DFT results

With DFT-r2SCAN, we obtain for In at the [1-100](11-21) STGB in hcp Ru (tilt axis [1-100], boundary plane (11-21)) (most stable site, one solute atom per 0.84 nm²) a shortest In-Ru distance from the solute of 2.63 Å, a Bader charge of the In solute of 0.57 e and a Voronoi volume of the In solute of 14.9 Å³.